| Formula | Space group | Case | Method | Result |
|---|---|---|---|---|
| In2MgSe4 | I-4 | Ge(In) (site 1 of 2), 1 out of 10 | hybrid DFT (HSE06) | theoretical widest gap near the Fermi level 1.449 eV; theoretical gap between filled and empty levels 0.446 eV; net spin moment of the cell 1 μB; largest spin moment on one atom 0.152 μB |
| Al3Ru4Mo | I4/mmm | - | DFT (r2SCAN) | density of states within about 0.2 eV of the Fermi level 0.353 states/eV per atom |
| wurtz-kesterite SnZnLi2Se4 | - | Pb(Li) (site 1 of 2), 1 out of 8 | hybrid DFT (HSE06) | substitution energy 2.80 eV |
| AlAuCaSr | Amm2 | neutral Ca(i), supercell size: 24 atoms | HISS | density of states within about 0.4 eV of the Fermi level 0.445 states/eV per atom |
| AlB2-type CrB2 | - | Sn(Cr), 25% Sn doping | r²SCAN+SOC | density of states within about 0.4 eV of the Fermi level 0.339 states/eV per atom; net spin moment of the cell 7.358 μB; largest spin moment on one atom 2.602 μB; largest orbital moment on one atom, in size 0.017 μB |
| Ti3Ta2NbRu6 | I4/mmm | - | r²SCAN+SOC | density of states within about 0.4 eV of the Fermi level 1.030 states/eV per atom |
| WBa2O5 | Pnma | Ti(W), 1 out of 4 | hybrid DFT (HSE06) | theoretical gap between filled and empty levels 2.115 eV; net spin moment of the cell 2 μB; largest spin moment on one atom 0.640 μB |
| PtSrAs | P-6m2 | (11-20) surface, slab thickness = 10.6 Å | DFT (PBEsol) | work function 3.77 eV |